Calculated properties

DFT (PBE) predicts that U3Rh3Sb4 (I-43d) has a maximum magnetic moment on an individual atom of 1.74 Bohr magnetons, a μ_0M of 0.07 T, an absolute spin polarisation at the Fermi level of 27 % and a FM stabilisation energy against the most favourable competing order of -19 meV per magnetic atom.

r2SCAN+rVV10 gives Cs2UHfTe6 (Fm-3m) a maximum magnetic moment on an individual atom of 1.58 Bohr magnetons, a μ_0M of 0.00 T, an absolute spin polarisation at the Fermi level of 0.0 % and a FM stabilisation energy against the most favourable competing order of -18 meV per magnetic atom.

r2SCAN+rVV10 gives Gd(OH)3·H2O (P2_1) a maximum magnetic moment on an individual atom of 6.90 Bohr magnetons, a μ_0M of 0.00 T and a FM stabilisation energy against the most favourable competing order of -0.8 meV per magnetic atom.

r2SCAN+rVV10 gives MnGeI (P-3m1) a maximum magnetic moment on an individual atom of 4.33 Bohr magnetons, a μ_0M of 0.00 T, an absolute spin polarisation at the Fermi level of 0.0 % and a FM stabilisation energy against the most favourable competing order of -66 meV per magnetic atom.